1. gaseous ZrCpCl3, name: trichloro(cyclopentadienyl)zirconium: binary-encounter-Bethe (BEB) theory on G0W0 levels//ωB97X-D3(BJ) (remark: not checked against measurements) electron-impact ionization rate coefficient (Maxwellian electrons, kT = 2 eV) 6e-16 m³/s, electron-impact ionization rate coefficient (Maxwellian electrons, kT = 3 eV) 5.3e-15 m³/s, electron-impact ionization rate coefficient (Maxwellian electrons, kT = 5 eV) 3.6e-14 m³/s, electron-impact ionization rate coefficient (Maxwellian electrons, kT = 10 eV) 1.9e-13 m³/s